crystal	system	functional	remark	result
amorphous InGaZnO4	Zn atom (bonded to 4 O; to 5 O without the defect; 2.38 Å from the defect) at an O vacancy holding one H (charge -1; as H on metal; the missing O was bonded to 2 In and 1 Zn; nearest metals In at 2.0 Å, In at 2.1 Å, Zn at 2.4 Å, Ga at 2.8 Å and Ga at 2.9 Å)	r²SCAN	such values missed their lab check; a learned potential made the glass; metals trap two of the electrons, and in HSE06 such forms are almost never as stable as charge +1	quadrupole coupling C_Q of ⁶⁷Zn 36.2 MHz; field-gradient asymmetry η 0.69
a-SiO2 (4.1 OH/nm²)	etch step (*O)3SiF + H2(g) → (*O)2SiHF + *OH (H2 breaking the Si-O back bond), Si site with initial bond lengths Si-F 1.58 Å and Si-O 1.60, 1.61, 1.63 Å, breaking the 1.63 Å bond, 1.45 nm² cell	r2SCAN+rVV10	one patch of a glass that a learned potential made; one site of one small amorphous model; the reference surface relaxed to a lower form; the surface is metastable, as it has a lower form	zero-point correction to the activation barrier (from the adsorbed state) 0.08 eV; zero-point correction to the transition-state energy (relative to the separated reactants) 0.14 eV; zero-point correction to the adsorption energy before reaction 0.05 eV; zero-point correction to the reaction energy (from the separated reactants to the product) 0.22 eV